Computed values

compound, functional, result
O/Re(0001) at +7% strain, "BEEF-vdW (VASP, free layers: 2, layers: 4)", adsorption energy of atomic oxygen at 1/4 monolayer coverage -3.80 eV; incremental adsorption energy of O from 1/4 to 1/2 ML coverage -3.62 eV; ΔWF at 1/4 ML coverage 0.09 eV; perpendicular O–substrate stretch at θ = 1/4 ML 468 cm-1
O* on the Re(0001)-supported Ru monolayer with +1.5% applied strain, the mean of r2SCAN and BEEF-vdW, "adsorption energy of atomic oxygen at 1/4 monolayer coverage -3.01 eV; incremental adsorption energy of O from 1/4 to 1/2 ML coverage -2.30 eV; ΔE_ads(O, 1/2 → 1 ML) -1.84 eV; ΔWF at 1/4 ML coverage 0.52 eV; perpendicular O–substrate stretch at θ = 1/4 ML 459 cm-1; ΔE for exchanging the top two layers in the presence of oxygen -0.084 eV/atom"